{"compound": "Sc3Pd2In4", "space_group": "P-6", "method": "PET-OMAD-S (machine-learned potential)", "bulk modulus [GPa]": 86}
{"compound": "Hg₆S₃Se₂Te", "system": "two-dimensional (2D) nanosheet, in-plane ε_xx = ε_yy = +2.4%", "method": "SCAN", "conduction-band effective mass [m_0]": 0.22}